Compound	Space group	Functional	Remark	Bulk modulus K [GPa]	experiment
tetragonal CoFe6MnNi2	P4mm	MACE-MPA-0 (machine-learned potential)	-	153	-
trigonal GaLaTe3	P3m1	MACE-MPA-0+D3(BJ) (machine-learned potential)	doubtful: it relaxed to a cell whose proportions differ from the given one's by over 8%	36	-
ScAlN2	P4/mmm	DFT-PBEsol	-	227	-
tetragonal CuGdO4Sr	I4mm	MACE-MPA-0 (machine-learned potential)	-	134	-
hexagonal Ge3P4	P63/m	PET-OMAD-S (machine-learned potential)	-	49	-
Cd4S2SeTe	Pm	PBE+D3(BJ)	-	50	-
cubic AsTi	Fm-3m	DFT (LDA)	-	137	-
tetragonal FeGeNi3Zn3	P4mm	MACE-MPA-0 (machine-learned potential)	-	122	-
HfMoN2	P-6m2	DFT-PBEsol	-	262	-
trigonal AlO3Y	P3m1	DFT-PBE	-	75	AlO3Y (Pnma): bulk modulus 192 GPa
trigonal N2ScY	P3m1	DFT-PBE	-	128	-
monoclinic B3Fe4	C2/c	PET-OMat-S (machine-learned potential)	-	233	-